Relaxed structures from a DFT study of interstitial H near the interface of orthorhombic HfO2(100) on amorphous SiO2

They can include metastable forms and reference structures, such as a clean host or a free molecule. Learned potentials proposed many of the starting structures, and made any amorphous part.

A periodic cell (HHf50O174Si37, net moment 1 μB), relaxed in r2SCAN:
262
Lattice="11.2608 0 0 0.0512 11.2991 0 0 0 25.829" pbc="T T T"
O 9.615 7.996 0.026
O 11.126 10.235 0.05
O 6.667 1.106 0.096
O 2.855 6.027 0.134
O 4.908 7.64 0.185
O 9.237 1.898 0.304
O 0.32 6.788 0.334
O 7.199 8.843 0.318
O 4.82 4.139 0.4
O 2.415 10.922 0.374
Hf 2.382 1.841 0.947
Hf 9.066 4.128 0.938
Hf 1.081 4.973 0.953
Hf 3.51 9.29 1.022
Hf 11.204 8.594 1.22
Hf 6.768 10.733 1.221
Hf 5.84 2.789 1.325
Hf 4.587 5.877 1.268
Hf 8.176 7.379 1.423
Hf 10.386 0.605 1.45
O 4.21 1.563 1.771
O 10.858 3.694 1.83
O 6.538 6.172 1.825
O 8.698 10.684 1.773
O 1.819 8.452 1.874
O 0.93 1.075 2.446
O 7.644 3.328 2.392
O 2.004 3.38 2.427
O 5.298 10.036 2.354
O 3.162 5.555 2.62
O 8.848 5.582 2.559
O 4.101 7.856 2.565
O 9.853 7.911 2.586
O 6.457 1.011 2.698
O 10.941 10.204 2.7
O 0.69 6.108 2.937
O 5.268 3.942 3.011
O 9.752 1.64 3.11
O 7.445 8.538 3.144
O 3.018 10.657 3.051
Hf 4.598 0.503 3.609
Hf 0.26 2.839 3.599
Hf 7.005 5.079 3.607
Hf 2.376 7.298 3.599
Hf 9.179 9.651 3.784
Hf 5.519 8.509 3.869
Hf 7.903 1.849 3.987
Hf 3.417 4.068 3.999
Hf 10.248 6.271 4.015
Hf 1.243 10.829 3.963
O 5.612 6.361 4.313
O 3.46 1.956 4.428
O 10.282 4.21 4.508
O 1.17 8.735 4.47
O 8.045 11.118 4.535
O 0.506 1.281 5.011
O 7.27 3.578 5.048
O 5.188 10.279 5.001
O 2.738 5.813 5.1
O 9.502 8.038 5.084
O 3.784 8.1 5.138
O 1.661 3.543 5.198
O 8.398 5.801 5.169
O 6.097 1.389 5.257
O 10.64 10.337 5.277
O 4.606 4.231 5.727
O 0.162 6.495 5.729
O 2.482 11.045 5.694
O 9.102 2.018 5.758
O 6.254 8.057 5.882
Hf 2.314 1.806 6.243
Hf 4.615 6.369 6.207
Hf 9.074 4.065 6.275
Hf 0.075 8.598 6.259
Hf 6.892 11.071 6.301
H 6.14 8.785 6.52
Hf 10.345 0.653 6.612
Hf 1.391 5.12 6.64
Hf 8.127 7.323 6.611
Hf 3.65 9.65 6.571
Hf 5.831 2.943 6.659
O 6.403 5.924 7.093
O 1.922 8.535 7.115
O 4.126 1.716 7.158
O 10.909 3.945 7.15
O 8.672 10.888 7.222
O 0.872 1.128 7.578
O 5.474 10.171 7.576
O 7.652 3.413 7.73
O 3.189 5.653 7.667
O 9.896 7.935 7.657
O 8.783 5.68 7.807
O 4.289 7.953 7.808
O 11.015 10.179 7.802
O 2.01 3.385 7.901
O 6.507 1.182 7.952
O 0.794 6.231 8.339
O 7.493 8.482 8.306
O 9.777 1.752 8.437
O 3.113 10.754 8.356
O 5.248 3.86 8.475
Hf 2.53 7.4 8.838
Hf 9.208 9.699 8.846
Hf 4.73 0.662 8.932
Hf 0.209 2.883 8.925
Hf 6.926 5.171 8.915
Hf 1.249 10.782 9.121
Hf 10.202 6.406 9.178
Hf 7.931 1.923 9.34
Hf 3.421 4.038 9.332
Hf 5.689 8.672 9.291
O 1.229 8.722 9.637
O 5.675 6.565 9.662
O 10.293 4.334 9.811
O 8.248 11.21 9.947
O 3.523 1.946 9.964
O 0.655 1.218 10.082
O 2.73 5.829 10.241
O 9.572 8.146 10.222
O 5.162 10.445 10.209
O 10.684 10.344 10.321
O 7.291 3.691 10.413
O 8.398 5.952 10.373
O 3.889 8.176 10.505
O 6.169 1.454 10.6
O 1.614 3.536 10.6
O 6.981 8.914 10.943
O 11.275 6.546 11.01
O 9.134 2.199 11.144
O 4.638 4.292 11.053
O 2.268 10.806 11.097
Hf 4.456 6.384 11.422
Hf 0.15 8.643 11.412
Hf 2.181 1.549 11.488
Hf 9.029 4.265 11.477
Hf 9.969 0.405 11.65
Hf 6.73 10.931 11.636
Hf 1.251 5.262 11.837
Hf 8.228 7.536 11.821
Hf 5.906 3.04 12.091
O 6.377 6.338 12.133
O 1.837 8.204 12.281
Hf 3.356 9.475 12.287
O 10.836 3.984 12.489
O 0.302 1.475 12.591
O 8.46 11.03 12.563
O 3.029 5.79 12.818
O 3.489 0.993 12.924
O 9.894 8.156 12.862
O 10.995 10.287 12.903
O 8.779 5.787 12.963
O 5.191 10.346 13.044
O 6.107 1.256 13.106
O 4.62 7.722 13.143
O 1.918 3.272 13.231
O 7.474 3.782 13.206
Si 0.303 2.869 13.388
Si 6.103 7.203 13.549
O 7.296 8.244 13.527
O 4.557 3.404 13.579
Si 4.804 0.501 13.749
O 0.817 5.839 13.762
Si 10.339 9.258 13.991
Si 7.819 5.131 14.123
O 2.739 9.849 14.159
Si 2.297 6.106 14.308
Si 3.175 3.491 14.365
O 6.482 5.983 14.595
O 11.022 2.696 14.85
O 0.343 8.701 14.814
O 9.206 9.603 15.095
O 2.898 4.865 15.163
O 2.574 7.422 15.178
Si 1.915 8.908 15.164
O 4.764 0.66 15.378
O 2.846 2.322 15.444
O 8.709 4.964 15.456
O 0.403 0.296 15.941
Si 11.051 1.766 16.17
Si 4.088 1.808 16.341
O 9.499 7.348 16.412
O 5.026 3.141 16.507
O 9.496 1.562 16.567
Si 9.205 8.94 16.59
Si 9.405 5.762 16.695
O 1.835 9.518 16.685
O 10.803 5.015 17.036
Si 0.595 10.463 17.12
O 0.573 2.626 17.293
O 7.473 3.074 17.263
O 7.777 9.15 17.382
O 10.445 9.665 17.368
Si 6.015 3.573 17.712
Si 8.669 2.165 17.812
O 3.664 1.379 17.853
Si 11.061 3.803 18.096
O 6.07 5.148 18.113
O 8.614 5.556 18.073
O 0.862 0.008 18.469
O 8.027 0.944 18.639
O 9.702 3.089 18.665
Si 7.068 8.905 18.85
O 5.55 2.739 19.017
Si 7.316 5.798 18.964
O 5.456 9.064 19.148
O 7.292 7.37 19.244
Si 4.238 1.845 19.319
O 0.676 4.308 19.329
O 1.28 6.888 19.666
Si 8.424 0.08 19.939
O 7.801 9.919 19.875
Si 0.343 10.939 19.937
O 0.557 9.359 20.041
O 10.054 11.264 20.035
O 4.691 0.538 20.128
O 3.282 2.666 20.363
O 7.458 5.062 20.388
Si 1.15 5.428 20.358
O 3.088 8.716 20.397
Si 1.551 8.224 20.549
Si 4.697 8.783 20.577
O 2.61 5.097 20.934
O 1.011 0.466 21.106
O 7.951 0.884 21.232
O 5.07 4.368 21.164
O 5.216 7.43 21.308
Si 3.564 3.906 21.409
O 0.148 5.53 21.633
Si 4.681 0.174 21.711
Si 6.572 4.619 21.661
O 5.082 9.908 21.686
O 1.064 7.939 22.074
O 7.215 3.263 22.231
O 3.256 0.41 22.377
Si 7.227 1.67 22.401
Si 1.687 0.67 22.543
O 5.731 1.078 22.541
O 6.491 5.758 22.812
Si 0.43 6.623 22.803
Si 5.468 7.017 22.859
O 3.398 3.668 23.012
O 1.402 2.153 23.13
O 4.069 6.699 23.592
O 1.191 10.902 23.648
O 8.095 1.413 23.749
O 10.34 6.791 23.667
O 6.192 8.2 23.727
O 1.593 6.194 23.824
Si 2.521 2.858 24.115
Si 2.805 6.952 24.607
O 3.31 1.74 24.953
O 2.629 8.483 25.101
Si 7.889 1.942 25.236
Si 5.861 8.673 25.219
Si 1.102 11.081 25.235
Si 10.131 6.454 25.256
O 1.868 3.584 25.473
O 10.626 4.8 25.496
O 7.407 3.444 25.588
O 5.181 10.104 25.563
O 0.554 1.248 25.763
O 8.586 5.906 25.802

A periodic cell (HHf50O174Si37, net moment 1 μB), relaxed in r2SCAN:
262
Lattice="11.2608 0 0 0.0512 11.2991 0 0 0 25.829" pbc="T T T"
O 9.626 7.99 0.004
O 11.145 10.24 0.021
O 6.694 1.09 0.132
O 2.859 6.029 0.159
O 4.928 7.647 0.199
O 9.258 1.922 0.303
O 0.323 6.777 0.321
O 7.225 8.854 0.267
O 4.842 4.149 0.418
O 2.434 10.927 0.378
Hf 2.395 1.848 0.939
Hf 1.075 4.967 0.943
Hf 9.061 4.126 0.954
Hf 3.54 9.303 1.063
Hf 11.23 8.594 1.177
Hf 6.798 10.703 1.247
Hf 5.865 2.799 1.349
Hf 4.605 5.887 1.278
Hf 10.416 0.626 1.431
Hf 8.182 7.392 1.407
O 8.747 10.712 1.743
O 4.214 1.598 1.78
O 10.854 3.697 1.839
O 6.539 6.197 1.88
O 1.841 8.432 1.865
O 0.941 1.099 2.446
O 7.66 3.33 2.417
O 2.005 3.399 2.424
O 5.316 10.058 2.394
O 3.205 5.572 2.65
O 8.844 5.596 2.579
O 4.152 7.881 2.616
O 9.882 7.913 2.552
O 6.458 1.021 2.713
O 10.99 10.203 2.66
O 0.704 6.114 2.932
O 5.28 3.991 3.031
O 7.475 8.632 2.999
O 3.014 10.67 3.018
O 9.757 1.624 3.114
Hf 4.593 0.511 3.599
Hf 0.25 2.845 3.609
Hf 7.02 5.097 3.641
Hf 2.399 7.322 3.568
Hf 9.238 9.676 3.707
Hf 7.907 1.815 4.016
Hf 3.402 4.046 3.988
Hf 10.261 6.287 4.009
Hf 5.63 8.567 3.954
Hf 1.255 10.844 3.97
O 3.471 1.958 4.446
O 10.279 4.228 4.514
O 5.776 6.495 4.494
O 1.214 8.745 4.472
O 8.053 11.056 4.522
O 0.499 1.292 5.015
O 7.254 3.562 5.046
O 9.518 8.087 5.047
O 5.046 10.316 5.023
O 2.696 5.812 5.08
O 1.657 3.538 5.203
O 8.393 5.819 5.217
O 3.867 8.077 5.183
O 10.668 10.346 5.241
O 6.136 1.294 5.293
O 4.627 4.253 5.704
O 0.15 6.508 5.72
O 6.907 8.779 5.687
O 2.447 11.038 5.709
O 9.113 2.021 5.752
Hf 4.429 6.337 6.166
Hf 2.285 1.795 6.264
Hf 9.059 4.073 6.28
Hf 0.084 8.611 6.251
Hf 6.824 10.864 6.281
Hf 10.318 0.636 6.61
Hf 8.134 7.434 6.584
Hf 3.644 9.656 6.61
Hf 5.798 2.859 6.651
Hf 1.328 5.106 6.652
O 1.927 8.517 7.1
O 8.644 10.77 7.149
O 4.098 1.704 7.176
O 10.882 3.952 7.162
O 6.314 6.227 7.163
O 0.845 1.115 7.581
O 3.135 5.632 7.642
O 9.879 7.934 7.619
O 7.579 3.413 7.677
O 5.41 10.195 7.668
O 8.746 5.66 7.809
O 4.291 7.922 7.787
O 11.004 10.17 7.796
O 6.505 1.148 7.93
O 1.973 3.371 7.909
H 5.905 6.606 8.002
O 0.771 6.263 8.311
O 7.498 8.512 8.315
O 9.749 1.732 8.404
O 5.236 3.878 8.438
O 3.081 10.748 8.365
Hf 2.51 7.394 8.84
Hf 0.189 2.865 8.94
Hf 9.192 9.703 8.867
Hf 4.751 0.632 8.957
Hf 7.051 5.009 9.003
Hf 1.229 10.786 9.13
Hf 10.193 6.399 9.176
Hf 3.42 3.983 9.344
Hf 5.685 8.695 9.309
Hf 7.912 1.929 9.364
O 5.735 6.546 9.586
O 1.228 8.727 9.626
O 10.461 4.396 9.866
O 8.251 11.196 9.946
O 3.507 1.913 9.956
O 0.617 1.212 10.099
O 2.707 5.796 10.197
O 9.56 8.136 10.209
O 10.681 10.33 10.327
O 5.088 10.416 10.285
O 8.408 5.929 10.374
O 3.884 8.13 10.461
O 6.144 1.4 10.607
O 1.637 3.486 10.623
O 7.103 3.675 10.557
O 6.976 8.913 10.937
O 0.034 6.592 10.994
O 9.121 2.174 11.131
O 4.575 4.264 11.067
O 2.248 10.805 11.097
Hf 9.001 4.2 11.43
Hf 4.432 6.342 11.393
Hf 0.16 8.645 11.416
Hf 2.169 1.543 11.502
Hf 9.969 0.39 11.654
Hf 6.722 10.914 11.665
Hf 1.196 5.23 11.798
Hf 8.231 7.512 11.819
O 6.351 6.33 12.092
Hf 5.863 3.017 12.158
O 1.853 8.226 12.271
Hf 3.378 9.477 12.255
O 10.807 3.963 12.494
O 0.286 1.461 12.605
O 8.457 11.026 12.572
O 2.988 5.781 12.775
O 3.509 1.003 12.915
O 8.74 5.772 12.938
O 9.887 8.152 12.858
O 10.985 10.283 12.907
O 6.112 1.233 13.143
O 4.6 7.708 13.101
O 5.192 10.33 13.082
O 1.886 3.255 13.253
O 7.443 3.752 13.254
Si 0.272 2.857 13.401
Si 6.082 7.191 13.513
O 7.274 8.234 13.499
O 4.519 3.421 13.624
O 0.779 5.854 13.715
Si 4.797 0.487 13.773
Si 10.328 9.252 13.99
Si 7.801 5.121 14.114
O 2.742 9.87 14.126
Si 2.26 6.118 14.261
Si 3.127 3.502 14.389
O 6.457 5.98 14.566
O 0.341 8.706 14.804
O 10.985 2.681 14.863
O 2.568 7.432 15.123
Si 1.92 8.921 15.125
O 9.2 9.598 15.1
O 2.834 4.887 15.152
O 4.74 0.669 15.397
O 2.816 2.334 15.474
O 8.69 4.985 15.454
O 0.395 0.293 15.949
Si 11.026 1.753 16.183
Si 4.072 1.825 16.353
O 9.509 7.351 16.414
O 5.005 3.164 16.512
O 9.475 1.538 16.593
Si 9.215 8.94 16.597
Si 9.397 5.766 16.691
O 1.856 9.519 16.652
O 10.79 5.006 17.028
Si 0.617 10.45 17.113
O 7.46 3.093 17.245
O 0.546 2.612 17.308
O 7.792 9.153 17.401
O 10.466 9.654 17.368
Si 6.006 3.601 17.704
Si 8.64 2.176 17.817
O 3.666 1.39 17.867
Si 11.04 3.801 18.097
O 6.071 5.175 18.11
O 8.614 5.575 18.077
O 0.965 11.263 18.473
O 7.967 0.981 18.66
O 9.675 3.101 18.667
Si 7.072 8.915 18.864
O 5.547 2.775 19.016
Si 7.317 5.813 18.97
O 5.455 9.066 19.149
Si 4.251 1.863 19.322
O 0.66 4.31 19.326
O 7.296 7.382 19.273
O 1.25 6.896 19.666
O 10.002 0.004 19.948
Si 8.417 0.103 19.934
O 7.793 9.941 19.888
Si 0.338 10.941 19.926
O 4.734 0.562 20.125
O 0.511 9.361 20.095
O 3.285 2.67 20.367
O 7.457 5.061 20.388
Si 1.144 5.429 20.35
O 3.065 8.727 20.369
Si 1.532 8.227 20.553
Si 4.674 8.785 20.567
O 2.614 5.108 20.91
O 0.983 0.479 21.105
O 5.068 4.381 21.169
O 7.997 0.892 21.256
O 5.176 7.43 21.307
Si 3.561 3.918 21.402
O 0.162 5.513 21.642
Si 4.69 0.184 21.702
Si 6.571 4.626 21.662
O 5.049 9.91 21.678
O 1.086 7.919 22.087
O 7.204 3.266 22.238
O 3.26 0.454 22.342
Si 7.239 1.673 22.41
Si 1.688 0.685 22.526
O 5.754 1.055 22.549
O 6.488 5.776 22.806
Si 0.443 6.607 22.81
Si 5.449 7.023 22.855
O 3.386 3.684 23.005
O 1.395 2.161 23.128
O 4.067 6.69 23.612
O 1.227 10.905 23.636
O 10.342 6.769 23.66
O 6.16 8.224 23.711
O 8.1 1.425 23.765
O 1.596 6.187 23.847
Si 2.519 2.864 24.106
Si 2.806 6.954 24.629
O 3.315 1.748 24.942
O 2.638 8.485 25.124
Si 10.129 6.441 25.247
Si 5.86 8.685 25.212
Si 1.133 11.081 25.222
Si 7.895 1.938 25.254
O 1.873 3.588 25.47
O 10.621 4.79 25.499
O 7.399 3.436 25.612
O 5.184 10.109 25.6
O 0.576 1.25 25.749
O 8.583 5.897 25.803

A periodic cell (HHf50O174Si37, charge -1), relaxed in r2SCAN:
262
Lattice="11.2608 0 0 0.0512 11.2991 0 0 0 25.829" pbc="T T T"
O 9.647 7.981 -0.001
O 11.163 10.225 0.02
O 6.71 1.08 0.137
O 2.88 6.017 0.147
O 4.939 7.642 0.204
O 7.241 8.851 0.25
O 9.277 1.913 0.292
O 0.35 6.775 0.312
O 4.863 4.145 0.4
O 2.449 10.919 0.375
Hf 2.4 1.842 0.946
Hf 9.079 4.122 0.95
Hf 1.102 4.973 0.973
Hf 3.549 9.301 1.087
Hf 11.253 8.583 1.185
Hf 5.875 2.796 1.347
Hf 4.62 5.873 1.282
Hf 6.81 10.69 1.254
Hf 10.427 0.617 1.433
Hf 8.194 7.389 1.395
O 8.762 10.71 1.731
O 4.225 1.598 1.769
O 10.87 3.689 1.834
O 6.559 6.19 1.86
O 1.857 8.422 1.871
O 0.954 1.087 2.44
O 7.672 3.318 2.408
O 2.016 3.386 2.426
O 5.312 10.045 2.379
O 9.89 7.906 2.543
O 3.188 5.555 2.619
O 8.86 5.589 2.56
O 4.156 7.866 2.63
O 6.461 1.012 2.715
O 11.002 10.193 2.664
O 0.712 6.113 2.924
O 5.289 4.011 3.009
O 7.48 8.643 2.971
O 3.021 10.667 3.004
O 9.769 1.618 3.105
Hf 4.596 0.508 3.602
Hf 0.265 2.838 3.609
Hf 7.037 5.099 3.636
Hf 2.421 7.296 3.605
Hf 9.25 9.664 3.711
Hf 7.919 1.807 4.016
Hf 3.42 4.059 4.003
Hf 10.262 6.288 4.005
Hf 5.636 8.559 3.952
Hf 1.269 10.835 3.979
O 3.49 1.962 4.44
O 10.309 4.228 4.504
O 5.8 6.494 4.461
O 1.25 8.746 4.485
O 8.068 11.052 4.508
O 0.514 1.284 5.008
O 7.267 3.559 5.037
O 9.523 8.083 5.035
O 5.049 10.312 4.999
O 2.733 5.797 5.068
O 1.669 3.528 5.191
O 8.434 5.81 5.189
O 3.919 8.047 5.222
O 10.684 10.34 5.244
O 6.164 1.288 5.304
O 9.135 2.024 5.735
O 4.651 4.242 5.704
O 0.169 6.522 5.696
O 6.919 8.787 5.656
O 2.468 11.039 5.705
Hf 2.304 1.8 6.273
Hf 9.065 4.07 6.277
Hf 4.551 6.323 6.256
Hf 0.085 8.601 6.264
Hf 6.833 10.851 6.276
Hf 10.335 0.642 6.606
Hf 1.316 5.102 6.618
Hf 8.086 7.41 6.583
Hf 3.641 9.63 6.608
Hf 5.835 2.871 6.662
O 10.883 3.93 7.148
O 6.393 6.198 7.098
O 1.925 8.512 7.128
O 8.657 10.813 7.137
O 4.121 1.717 7.157
O 0.854 1.121 7.578
O 3.072 5.639 7.594
O 9.867 7.928 7.607
O 5.391 10.213 7.622
O 7.635 3.411 7.691
O 8.742 5.668 7.817
O 4.311 7.908 7.82
O 11.009 10.17 7.794
O 1.988 3.381 7.893
O 6.506 1.151 7.954
O 0.733 6.226 8.302
O 7.512 8.615 8.261
O 9.751 1.724 8.411
O 5.259 3.926 8.397
O 3.078 10.76 8.357
Hf 9.201 9.714 8.848
Hf 4.719 0.651 8.945
Hf 0.212 2.857 8.939
Hf 6.941 5.204 8.892
Hf 2.534 7.336 8.862
Hf 1.24 10.741 9.145
Hf 10.178 6.383 9.174
Hf 7.912 1.925 9.332
Hf 3.405 4.13 9.325
Hf 5.718 8.708 9.273
H 4.298 5.825 9.398
O 1.21 8.682 9.639
O 10.293 4.302 9.811
O 6.068 6.768 9.769
O 3.516 1.944 9.945
O 8.261 11.229 9.937
O 0.611 1.18 10.087
O 9.526 8.132 10.178
O 5.121 10.444 10.25
O 2.425 5.825 10.319
O 10.674 10.309 10.335
O 7.259 3.707 10.397
O 8.433 5.904 10.388
O 3.873 8.119 10.434
O 6.166 1.454 10.609
O 1.574 3.482 10.608
O 7.012 8.998 10.953
O 9.116 2.197 11.127
O 4.572 4.222 11.063
O 11.159 6.52 11.058
O 2.29 10.8 11.082
Hf 4.432 6.298 11.282
Hf 0.108 8.599 11.407
Hf 2.184 1.547 11.457
Hf 9.013 4.251 11.487
Hf 9.969 0.406 11.637
Hf 6.719 10.951 11.659
Hf 8.159 7.511 11.773
Hf 1.182 5.238 11.86
Hf 5.887 3.042 12.105
O 6.301 6.232 12.157
O 1.803 8.205 12.274
Hf 3.366 9.416 12.256
O 10.785 3.958 12.535
O 0.3 1.461 12.597
O 8.451 11.088 12.577
O 3.022 5.787 12.787
O 9.811 8.173 12.837
O 3.471 1.064 12.932
O 10.967 10.279 12.898
O 8.738 5.791 12.969
O 5.155 10.375 13.049
O 6.086 1.276 13.13
O 4.585 7.744 13.07
O 7.459 3.772 13.222
O 1.887 3.297 13.25
Si 0.289 2.845 13.401
Si 6.031 7.162 13.516
O 7.229 8.2 13.483
O 4.555 3.429 13.605
Si 4.767 0.526 13.747
O 0.806 5.872 13.78
Si 10.296 9.252 13.97
Si 7.776 5.14 14.121
O 2.709 9.87 14.112
Si 2.307 6.129 14.269
Si 3.158 3.523 14.361
O 6.437 5.984 14.613
O 0.31 8.696 14.792
O 11.003 2.673 14.866
O 2.584 7.45 15.136
Si 1.892 8.917 15.109
O 9.178 9.595 15.096
O 2.897 4.9 15.157
O 4.73 0.679 15.382
O 2.825 2.364 15.458
O 8.668 4.972 15.462
O 0.388 0.288 15.951
Si 11.032 1.752 16.183
Si 4.071 1.837 16.335
O 9.498 7.344 16.413
O 5.02 3.164 16.509
O 9.48 1.546 16.597
Si 9.203 8.933 16.586
O 1.829 9.507 16.644
Si 9.389 5.758 16.685
O 10.782 4.996 17.023
Si 0.6 10.442 17.109
O 0.552 2.606 17.315
O 7.468 3.097 17.262
O 7.781 9.145 17.396
O 10.446 9.653 17.368
Si 6.009 3.601 17.705
Si 8.649 2.177 17.824
O 3.66 1.405 17.854
Si 11.045 3.799 18.096
O 6.072 5.175 18.115
O 8.618 5.573 18.082
O 0.951 11.258 18.47
O 7.976 0.977 18.66
O 9.685 3.096 18.679
Si 7.069 8.91 18.86
O 5.546 2.775 19.016
Si 7.321 5.81 18.972
O 5.454 9.061 19.146
Si 4.245 1.865 19.311
O 0.671 4.317 19.317
O 7.298 7.379 19.277
O 1.266 6.898 19.663
Si 8.416 0.098 19.936
O 7.79 9.937 19.884
Si 0.337 10.938 19.928
O 10.051 11.291 19.963
O 4.723 0.559 20.11
O 0.516 9.357 20.09
Si 1.159 5.431 20.345
O 3.285 2.67 20.364
O 7.461 5.058 20.389
O 3.07 8.733 20.375
Si 1.539 8.228 20.554
Si 4.68 8.787 20.569
O 2.63 5.109 20.899
O 0.983 0.476 21.105
O 5.077 4.366 21.179
O 7.99 0.887 21.255
O 5.184 7.433 21.306
Si 3.565 3.913 21.406
O 0.177 5.511 21.636
Si 4.688 0.189 21.69
Si 6.579 4.623 21.667
O 5.063 9.918 21.671
O 1.087 7.92 22.083
O 7.223 3.267 22.24
O 3.258 0.449 22.331
Si 7.24 1.673 22.412
Si 1.688 0.683 22.529
O 5.746 1.074 22.532
O 6.499 5.778 22.802
Si 0.456 6.602 22.81
Si 5.458 7.024 22.856
O 3.38 3.682 23.005
O 1.395 2.16 23.125
O 4.077 6.685 23.606
O 1.234 10.899 23.634
O 10.355 6.758 23.656
O 6.163 8.226 23.709
O 8.096 1.411 23.763
O 1.616 6.184 23.834
Si 2.517 2.861 24.114
Si 2.819 6.952 24.63
O 3.314 1.737 24.933
O 2.651 8.482 25.12
Si 10.15 6.433 25.249
Si 5.864 8.683 25.215
Si 1.147 11.07 25.225
Si 7.908 1.927 25.258
O 1.882 3.583 25.478
O 10.644 4.789 25.505
O 7.415 3.427 25.603
O 5.193 10.108 25.598
O 0.587 1.239 25.743
O 8.599 5.89 25.788
